DFT results

MnAl (space group P4/mmm) (at 10 GPa) was studied in PBEsol, where its calculated band gap equals 0.00 eV.
Within GFN1-xTB (tight binding), B2NP (space group R3m, No. 160) (+4.5% (10-10) biaxial strain, out-of-plane dimension fixed) is found to have a calculated band gap of 0.31 eV.
Within WC, In5As4Sb (space group I-4m2, No. 119) (ε_[001] = +1.6%, uniaxial) is found to have a calculated band gap of 0.00 eV.
Ba2LaRuO6 (space group P-1) was studied in B3PW91 (remark: not the ground state), where its calculated band gap equals 2.39 eV.